{"formula": "WGa3In3O12", "sg": "No. 146", "xc": "LDA", "mean electron mass [electron masses]": 0.25}